DD-PBE0 predicts that O interstitial in amorphous In-Ga-Zn-O (In:Ga:Zn = 3:2:1) (at a site where it rests at charge 0 as a peroxide ion, with O bonded to Ga at 1.91 Å, In at 2.16 Å, and O bonded to Zn at 1.98 Å, Ga at 2.01 Å) (remark: a learned potential made the glass; not checked against measurements, and a related check on crystals missed; a single hole may be bound too weakly; one site in one model) has a trap depth Ec − Et (0/−) of 0.70 eV, a trap depth Ec − Et (−/2−) of 1.78 eV, a trap level Et − Ev (0/−) of 2.63 eV and a trap level Et − Ev (−/2−) of 1.54 eV.
HISS predicts that a hole-induced peroxide defect (self-trapped holes, net charge +2) in amorphous In-Ga-Zn oxide of atomic ratio In:Ga:Zn = 2:1:1 (on atoms within a few Å of an O site at the top of the valence band, originally bonded to Zn at 1.92 Å, Zn at 1.98 Å, Zn at 2.09 Å, In at 2.13 Å) (remark: a learned potential made the glass; not checked against measurements, and a related check on crystals missed; one site in one model) has a trap depth Ec − Et (2+/0) of 1.96 eV and a trap level Et − Ev (2+/0) of 1.43 eV.
HSE06 (relaxed in HSE06) predicts that F on O's site in amorphous In-Ga-Zn oxide (In:Ga:Zn = 2:2:1) (at an O site originally bonded to Ga at 1.83 Å, Zn at 1.99 Å, In at 2.18 Å) (remark: a learned potential made the glass; not checked against measurements; one site in one model) has a trap depth Ec − Et (+/−) of -0.94 eV.
HSE06 gives Cl on O's site in amorphous InGaZnO4 (cooled at 270 K/ps) (at an O site originally bonded to Ga at 1.83 Å, Zn at 2.02 Å, In at 2.14 Å, In at 2.21 Å) (remark: a learned potential made the glass; not checked against measurements; one site in one model; includes a lasting rearrangement of the glass) a trap depth Ec − Et (+/−) of -0.37 eV.